## m-ZrO2, substitutional N on the O site (NO), O site with Zr coordination number 3 and average bond distance 2.09 Å, supercell moment 1 μB for charge 0, 0 μB for charge -1, metastable atomic arrangement for charge -1
HISS results
remark: one charge is never the lowest (negative U); the host also self-traps holes; such values missed their lab check
vertical optical emission energy, defect to valence band, charge -1 before capture: 1.47 eV
vertical optical ionization energy, hole to the valence band, initial charge state 0: 4.00 eV

## cubic In2O3, complex formed by a H interstitial defect and substitutional N on the O site (H_i–N_O), net magnetization 1 μB (q = +3), 0 μB (q = +2), metastable geometry for q = +3
HISS results
remark: it has rearranged away from the named sites; one charge is never the lowest (negative U); the pair isn't bound at some charges; such values missed their lab check
vertical PL energy, conduction band electron captured by the defect at q = +3: 0.93 eV

## α-Al2O3 [R-3c], Tc on Al's site, net spin 1 μB at charge +3 and 2 μB at charge +2
HISS results
remark: such values missed their lab check
vertical PL energy, conduction band electron captured by the defect at q = +3: 7.75 eV
vertical optical ionization energy, hole to the valence band, initial charge state +3: 1.70 eV

## diamond cubic Si [Fd-3m], As on Si's site next to interstitial N, net spin 1 μB at charge +1 and 0 μB at charge 0
HSE06 results
remark: one charge is never the lowest (negative U); such energies were too low in their lab check
vertical PL energy, conduction band electron captured by the defect at q = +1: 0.60 eV
vertical optical ionization energy, hole to the valence band, initial charge state +1: 0.55 eV

## ordered Hf0.5Zr0.5O2 [Pc], complex formed by a H interstitial defect and substitutional W on the Hf site (H_i–W_Hf), net magnetization 2 μB (q = +1), 1 μB (q = 0), metastable geometry for q = 0
DD-r2SCAN results
remark: a lower electronic state was found; the host also self-traps holes; such values missed their lab check
vertical optical emission energy, defect to valence band, charge 0 before capture: 3.92 eV
vertical optical ionization energy, hole to the valence band, initial charge state +1: 6.20 eV

## 4H-SiC [P63mc], B on C's site next to a vacancy of C, on the quasi-cubic site of C and the quasi-cubic site of C, net spin 0 μB at charge +1 and 1 μB at charge 0
HSE06 results
remark: such energies were too low in their lab check
vertical PL energy, conduction band electron captured by the defect at q = +1: 0.61 eV
vertical optical ionization energy, electron to the conduction band, initial charge state 0: 1.85 eV
vertical optical emission energy, defect to valence band, charge 0 before capture: 1.29 eV
vertical optical ionization energy, hole to the valence band, initial charge state +1: 2.53 eV

## m-HfO2, complex formed by a vacant O site and substitutional C on the O site (VO–CO), at O sites with 4 Hf neighbors (average 2.20 Å) and 3 Hf neighbors (average 2.08 Å), spin moment 1 μB in the +1 charge state and 0 μB in the 0 charge state
r2SCAN results
remark: one charge is never the lowest (negative U); the host also self-traps holes; such energies were too low in their lab check
vertical optical emission energy, defect to valence band, charge 0 before capture: 0.68 eV
vertical optical ionization energy, hole to the valence band, initial charge state +1: 2.60 eV

## alpha-quartz SiO2 [P3221], vacancy of O next to a vacancy of O, net spin 0 μB at charge +2 and 1 μB at charge +1
HSE06 results
remark: one charge is never the lowest (negative U); an unsure charge correction; such energies were too low in their lab check
vertical PL energy, conduction band electron captured by the defect at q = +2: 2.46 eV
vertical optical ionization energy, electron to the conduction band, initial charge state +1: 5.89 eV
vertical optical emission energy, defect to valence band, charge +1 before capture: 1.93 eV
vertical optical ionization energy, hole to the valence band, initial charge state +2: 5.37 eV

## anatase TiO2, substitutional Cu on the Ti site (CuTi), total magnetic moment 4 μB for q = +1 and 3 μB for q = 0
r2SCAN results
remark: the same atoms are lower as another defect; such energies were too low in their lab check
vertical PL energy, conduction band electron captured by the defect at q = +1: 1.54 eV

## hexagonal GaN, complex formed by a vacant N site and substitutional O on the N site (VN–ON), total magnetic moment 1 μB for q = +1 and 0 μB for q = 0
DD-r2SCAN results
remark: such values missed their lab check
vertical PL energy, conduction band electron captured by the defect at q = +1: 0.10 eV
vertical optical ionization energy, electron to the conduction band, initial charge state 0: 1.66 eV
vertical optical emission energy, defect to valence band, charge 0 before capture: 2.03 eV
vertical optical ionization energy, hole to the valence band, initial charge state +1: 3.59 eV

## beta-Ga2O3 [C2/m], complex formed by a vacant Ga site and substitutional N on the O site (VGa–NO), Ga site with 4 O neighbours at a mean 1.84 Å and O site with 3 Ga neighbours at a mean 1.87 Å, magnetic moment 0 μ_B at q = -2 and 1 μ_B at q = -3
HSE06 results
remark: one charge is never the lowest (negative U); a lower electronic state was found; the pair isn't bound at some charges; the host also self-traps holes; such energies were too low in their lab check
vertical optical emission energy, defect to valence band, charge -3 before capture: 0.79 eV